{"compound": "baddeleyite (zirconium oxide)", "system": "defect pair of Ca incorporated on the Zr sublattice and Ta incorporated on the Zr sublattice, charge 0, spin 1/2, about C1 symmetry, nucleus: Ca with 7 O at 2.25 to 2.41 Å, part of the defect, 2.28 Å from the atom with the most spin", "method": "r2SCAN on HSE06 geometries", "remark": "this charge is never the stable one; the isotropic part lacks core polarization", "⁴³Ca Fermi-contact hyperfine constant [MHz]": 3.04, "anisotropic ⁴³Ca hyperfine constant b (A∥ = a + 2b) [MHz]": -0.17}
{"compound": "AlI* on Al/Rh-terminated RhAl(110) precovered with 8.9 O*/nm²", "system": "A = 1.01 nm²", "method": "rev-vdW-DF2", "remark": "this method missed its lab check on clean surfaces; the surface itself rearranges; may include a further rebuilding of the surface", "E_ads (negative if bound) [eV]": -4.08, "change in adsorption energy relative to the clean surface (positive = weaker binding) [eV]": -0.98}